Formula, Case, Functional, Remark, Intensity-weighted band center in the harmonic approximation [1/cm]
clean Si(001)-(2×1) surface, "band of the antisymmetric deformation of CH3 bonded to Si (2 modes per cell) at the reacting site after the step SiH3CH3(g) → SiH2CH3* + H* (at the two atoms of one dimer (bare Si and bare Si)), lateral cell size 2.4 nm²", PBEsol, the product may have lower forms, 1374